Computed values

[DFT-HSE06] Ir2SrB2N (space group I4/mmm, tetragonal), at p = 5 GPa: near-Fermi-level density of states (DOS, window half-width ≈ 0.2 eV) = 0.207 states/eV per atom
[HISS+SOC] NiCuTe (nickel copper telluride) (space group F-43m, cubic), (001)-plane biaxial strain: -3%, cell clamped out of plane: near-Fermi-level density of states (DOS, window half-width ≈ 0.2 eV) = 0.334 states/eV per atom, average electron speed at the Fermi level = 8.792 10⁵ m/s, strain-induced change in total energy = 23.88 meV/atom, mean biaxial stress (tension positive) = -8.546 GPa
[DFT-PBEsol] intermetallic NiIn2 (space group I4/mcm, tetragonal), constrained to the IrIn2 lattice: near-Fermi-level density of states (DOS, window half-width ≈ 0.2 eV) = 0.483 states/eV per atom
[DFT-PBEsol] ReSi (space group P213): near-Fermi-level density of states (DOS, window half-width ≈ 0.2 eV) = 0.644 states/eV per atom
[DFT-PBEsol] intermetallic Pd2Cu3In3 (space group P-62m, hexagonal), constrained to the Pd2Au3In3 lattice: near-Fermi-level density of states (DOS, window half-width ≈ 0.2 eV) = 0.231 states/eV per atom
[vdW-DF3-opt2] Ir2CuAl4 (space group R-3m), +2.25% shear strain between [1-100] and [11-20]: near-Fermi-level density of states (DOS, window half-width ≈ 0.2 eV) = 0.266 states/eV per atom
[optPBE-vdW] intermetallic VMnFeSn (space group F-43m, cubic): near-Fermi-level density of states (DOS, window half-width ≈ 0.2 eV) = 0.216 states/eV per atom, average electron speed at the Fermi level = 2.037 10⁵ m/s, G_VRH = 93.24 GPa, Hill-averaged Young's modulus = 241.7 GPa, elastic modulus C11 = 325.7 GPa, elastic modulus C12 = 133.7 GPa
[r²SCAN+rVV10] Cr3Si-type PtTa3: near-Fermi-level density of states (DOS, window half-width ≈ 0.2 eV) = 1.174 states/eV per atom
[BEEF-vdW] intermetallic CaAg2Ga3 (space group P6/mmm, hexagonal), constrained to the CaCu2Ga3 lattice: near-Fermi-level density of states (DOS, window half-width ≈ 0.2 eV) = 0.260 states/eV per atom
[DFT (LDA)] HfCuSi2 (hafnium copper silicide) (space group P4/nmm, tetragonal), (001)-plane biaxial strain: +2.4%, cell clamped out of plane: near-Fermi-level density of states (DOS, window half-width ≈ 0.2 eV) = 0.416 states/eV per atom
[PBEsol+SOC] Ba2AlSi3 (barium aluminum silicide) (space group Imm2, orthorhombic): near-Fermi-level density of states (DOS, window half-width ≈ 0.2 eV) = 0.543 states/eV per atom
[DFT (LDA)] L21 AlRh2Mn: near-Fermi-level density of states (DOS, window half-width ≈ 0.2 eV) = 0.615 states/eV per atom, average electron speed at the Fermi level = 2.031 10⁵ m/s, spin polarization near the Fermi level = 86.29 %, maximum site-projected spin moment = 3.277 μB
[DFT-HSE06] intermetallic Ti2Ni (space group I4/mmm, tetragonal): near-Fermi-level density of states (DOS, window half-width ≈ 0.2 eV) = 0.511 states/eV per atom, average electron speed at the Fermi level = 5.039 10⁵ m/s
[DFT (LDA)] intermetallic Sc3ZnAl2 (space group P4/mmm, tetragonal), (110)-plane biaxial strain: +3%, cell clamped out of plane: near-Fermi-level density of states (DOS, window half-width ≈ 0.2 eV) = 0.626 states/eV per atom, strain-induced change in total energy = 20.73 meV/atom, mean biaxial stress (tension positive) = 5.699 GPa
[N12-SX] TiHf2Se3Te3 (space group P3m1, trigonal), at p = 1 GPa: near-Fermi-level density of states (DOS, window half-width ≈ 0.2 eV) = 0.160 states/eV per atom
[r²SCAN+SOC] Eu4AgAs (space group Cmmm) (remark: doubtful): near-Fermi-level density of states (DOS, window half-width ≈ 0.2 eV) = 1.218 states/eV per atom
[DFT-r2SCAN] Sc3Au2Sn3 (space group P-62m): near-Fermi-level density of states (DOS, window half-width ≈ 0.2 eV) = 0.529 states/eV per atom
[optB86b-vdW] intermetallic Hf3Rh2Cu (space group P4/mmm, tetragonal), constrained to the Hf3Co2Cu lattice: near-Fermi-level density of states (DOS, window half-width ≈ 0.2 eV) = 0.764 states/eV per atom
[LDA (VWN)] CaCu4In (space group F-43m), +1.5% uniaxial strain along [001]: near-Fermi-level density of states (DOS, window half-width ≈ 0.2 eV) = 0.474 states/eV per atom
[WC] Hg2SnSiBi4 (space group I-4, tetragonal): near-Fermi-level density of states (DOS, window half-width ≈ 0.2 eV) = 0.185 states/eV per atom
[DFT-PBEsol] intermetallic MgIr3 (space group Imm2, orthorhombic), ε_biax = -1.5% in the (001) plane: near-Fermi-level density of states (DOS, window half-width ≈ 0.2 eV) = 0.456 states/eV per atom, average electron speed at the Fermi level = 5.663 10⁵ m/s, strain-induced change in total energy = 10.74 meV/atom, mean biaxial stress (tension positive) = -8.356 GPa
[DFT (LDA)] Pb3HgTe4 (lead mercury telluride) (space group P4/mmm, tetragonal): near-Fermi-level density of states (DOS, window half-width ≈ 0.2 eV) = 0.428 states/eV per atom
[BLYP] intermetallic Mg6GaSn (space group Amm2, orthorhombic): near-Fermi-level density of states (DOS, window half-width ≈ 0.2 eV) = 0.381 states/eV per atom
[DFT (LDA)] Ga2NSb (space group Pmc2_1, orthorhombic), +1.2% [100] uniaxial strain: near-Fermi-level density of states (DOS, window half-width ≈ 0.2 eV) = 0.190 states/eV per atom
[WC] intermetallic PtZn2In (space group I-4m2, tetragonal), constrained to the PtAu2In lattice: near-Fermi-level density of states (DOS, window half-width ≈ 0.2 eV) = 0.349 states/eV per atom, average electron speed at the Fermi level = 7.521 10⁵ m/s
[DFT-HSE06] ScPtPdIn (space group F-43m), -2.4% biaxial strain in the (111) plane: near-Fermi-level density of states (DOS, window half-width ≈ 0.2 eV) = 0.371 states/eV per atom, average electron speed at the Fermi level = 8.407 10⁵ m/s, strain-induced change in total energy = 17.20 meV/atom, mean biaxial stress (tension positive) = -6.722 GPa
[WC] intermetallic Sc3Pt2Au (space group P4/mmm, tetragonal): near-Fermi-level density of states (DOS, window half-width ≈ 0.2 eV) = 0.651 states/eV per atom
[DFT-PBEsol] Fe2MnPd (space group Cmmm) (remark: not the ground state): near-Fermi-level density of states (DOS, window half-width ≈ 0.2 eV) = 1.502 states/eV per atom, average electron speed at the Fermi level = 2.017 10⁵ m/s, spin polarization near the Fermi level = -2.59 %, maximum site-projected spin moment = 2.596 μB
[DFT-PBEsol] GaB4N3P2 (space group Cm, monoclinic): near-Fermi-level density of states (DOS, window half-width ≈ 0.2 eV) = 0.114 states/eV per atom
[DFT (LDA)] YZrSb (yttrium zirconium antimonide) (space group P4/nmm, tetragonal): near-Fermi-level density of states (DOS, window half-width ≈ 0.2 eV) = 0.958 states/eV per atom
[r²SCAN+rVV10] intermetallic BaMgIn3 (space group I4mm, tetragonal): near-Fermi-level density of states (DOS, window half-width ≈ 0.2 eV) = 0.310 states/eV per atom
[DFT-r2SCAN] Sn7C (tin carbide) (space group Cm, monoclinic): near-Fermi-level density of states (DOS, window half-width ≈ 0.2 eV) = 0.243 states/eV per atom